Simulation summary

Crystal  Space group  System  Theory  d<sub>min</sub>(C–C) [angstrom]
GaAl3B4CN7  P1  middle pair  DFT (r2SCAN)  1.725
orthorhombic Ga<sub>6</sub>AlCN<sub>6</sub>  #20  far pair  DFT (r2SCAN)  5.635